First-principles data

At the PBEsol level, V2TiHf3Si4Ge2 [No. 25] shows a formation enthalpy of -0.42 eV per atom.
At the HSE06 level, the (110) surface plane of B2CS [No. 122] (10.2 Å thick) shows a mean nearest-neighbour distance of 1.657 Å, an extent of the slab's atomic coordinates along the surface normal of 9.236 Å and a min. internuclear distance of 1.465 Å.